Computed values

When one Pt adatom on strained Cu(111) (εxx = εyy = +1.5%) is calculated with DFT (PBEsol) (remark: not checked against measurements), the Ed (hopping, easiest direction) is 0.059 eV.

When B_Ge in hexagonal GeO2 (net spin 1 μB at charge 0 and 0 μB at charge -1) is calculated with hybrid DFT (HSE06) (remark: one vibration describes it poorly; such values missed their lab check), the dimensionless Huang–Rhys coupling constant S for the defect relaxing in charge state 0 from its charge -1 geometry is 39, the effective phonon frequency ħΩ for charge state 0 in the 0/-1 configuration coordinate diagram is 21 meV, the dimensionless Huang–Rhys coupling constant S for the defect relaxing in charge state -1 from its charge 0 geometry is 40, the effective phonon frequency ħΩ for charge state -1 in the 0/-1 configuration coordinate diagram is 54 meV and the luminescence band width at 0 K for capture of an electron by the defect with charge 0 is 0.46 eV.

We ran HISS on Zn_Si in 4H-SiC (on the hexagonal site of Si, net spin 2 μB at charge 0 and 1 μB at charge -1, in a metastable form at charge 0 and -1) (remark: the spin is unsure; such values missed their lab check) and found that its Franck–Condon relaxation energy in charge state 0 after a vertical transition from charge state -1 is 0.39 eV, its dimensionless Huang–Rhys coupling constant S for the defect relaxing in charge state 0 from its charge -1 geometry is 7.6, its effective phonon frequency ħΩ for charge state 0 in the 0/-1 configuration coordinate diagram is 44 meV, its Franck–Condon relaxation energy in charge state -1 after a vertical transition from charge state 0 is 0.45 eV, its dimensionless Huang–Rhys coupling constant S for the defect relaxing in charge state -1 from its charge 0 geometry is 7.7 and its effective phonon frequency ħΩ for charge state -1 in the 0/-1 configuration coordinate diagram is 52 meV.

When near-interfacial O_i defect in an a-ZrO2/a-Al2O3 stack (5.3 Å into the amorphous ZrO2 from interface 1, bonded to 1 O + 2 Zr at charge +2, bonded to 3 Zr at charge -2) is calculated with HISS (remark: one site in one model; shallow levels aren't counted; the defect moves or rebonds away from this site; its depth differs with its charge), the stable defect charge at EF − EV = 0, with EV that of a-ZrO2 is 2 e and the thermodynamically stable charge state for EF at the a-ZrO2 CBM is -2 e.